crystal	symmetry	case	method	remark	E_surf [J m-2]
Nd2CuGe3	Fmmm	(110) surface	DFT (r2SCAN)	-	1.01
ordered Ta0.25Nb0.75C (201) surface	No. 65	-	DFT-PBEsol	-	1.74
CdAs2 (411) surface	No. 98	-	r²SCAN+rVV10	-	0.70
Ba2Ru7O18 (011) surface	No. 2	-	DFT (r2SCAN)	-	1.00
Y3SiN2 (20-21) surface	No. 194	-	r²SCAN+rVV10	-	1.37
La27Ir17Ga	P1	(01-1) surface	DFT (r2SCAN)	-	0.77
BiMg2O4 (100) surface	No. 17	-	DFT (r2SCAN)	may be polar	0.91
La3Mg4Rh4 (001) surface	No. 71	-	DFT (r2SCAN)	-	0.96
antifluorite Li2Se (110) surface	No. 225	-	r²SCAN+rVV10	-	0.55
MgMo2O4 (111) surface	No. 227	-	r²SCAN+U	-	1.84
FeNbO4 (40-1) surface	No. 12	-	DFT (r2SCAN)	-	0.76
ordered CdTe0.75Se0.25 (001) surface	No. 25	-	DFT (r2SCAN)	-	0.37
PrNiSi2 (001) surface	No. 63	nonmagnetic calculation	DFT (r2SCAN)	-	1.40
Na2AuAs	Cmcm	(100) surface	r²SCAN+rVV10	-	0.51
FeCoSi2	P21	(011) surface	DFT (r2SCAN)	-	2.23
C4P2F12	P-1	(01-1) surface	r²SCAN+rVV10	-	0.10
NaBC (0001) surface	No. 194	-	r²SCAN+rVV10	may be polar	1.92
SrRh3Ge2 (30-31) surface	No. 191	-	r²SCAN+rVV10	-	1.77
alpha-Ga2O3 (10-17) surface	No. 167	-	DFT-PBEsol	-	1.36
Bi3Ga5O12	Ia-3d	(100) surface	DFT (r2SCAN)	-	1.02
BiFe7(PO4)8 (100) surface	No. 1	-	r²SCAN+U	-	0.57
Nb5Si3B (11-20) surface	No. 193	-	DFT (r2SCAN)	-	2.47
HfNb2Re	Immm	(001) surface	DFT (r2SCAN)	-	2.59
Ti3PtC (001) surface	No. 63	-	DFT (r2SCAN)	-	2.34
Fe2Al3Si (103) surface	No. 99	-	DFT (r2SCAN)	-	1.89
L10-ordered MnGa (100) surface	-	-	DFT (r2SCAN)	-	1.51
Sr3CdO	Pm-3m	(211) surface	DFT (r2SCAN)	-	0.57
Hf3Al	P63/mmc	(20-21) surface	DFT (r2SCAN)	-	1.98
Ag2SnTe3 (111) surface	No. 9	-	r²SCAN+rVV10	-	0.40
BeGeAs2 (211) surface	No. 122	-	r²SCAN+rVV10	-	1.16
Cs5P2I (112) surface	No. 140	-	r²SCAN+rVV10	may be polar	0.25
Ca8Ta11NbO38 (101) surface	No. 3	-	DFT (r2SCAN)	-	1.03